Computed values

crystal & space group & functional & result \\
\hline
stibivanite-2M (VSb$_2$O$_5$) & - & r2SCAN+U & effective mass of electrons 1.10 m_0 \\
Rb$_3$MgGe$_2$Br$_9$ & P$\bar{3}$m1 & r2SCAN+SOC & spin splitting of the valence band 0.00 meV; valence-band spin-splitting coefficient α 0.00 eV Å; spin-orbit-induced spin splitting in the conduction band 0.00 meV; spin-splitting strength α in the conduction band 0.00 eV Å \\
RhSn$_4$ & Ccce & DFT (r2SCAN) & average Bader charge of Rh -0.94 e; average Bader charge of Sn 0.23 e \\
Ca3Ge5 & P-62m & DFT (r2SCAN) & shear modulus μ 34.4 GPa; Young's modulus E 82.5 GPa; Poisson's ratio ν 0.20; mass density 4.27 g/cm³; bulk modulus B 45.9 GPa; Ranganathan–Ostoja-Starzewski anisotropy index 0.00 \\